Calculated properties

crystal	symmetry	system	functional	size of cubic forces relative to harmonic forces in per cent for classical thermal motion	four-phonon share of heat-carrying phonon scattering in per cent	percentage of lattice thermal conductivity from wave-like tunnelling
cobalt dioxide	C2/m	at 300 K	r2SCAN+U+rVV10	12	5	0.00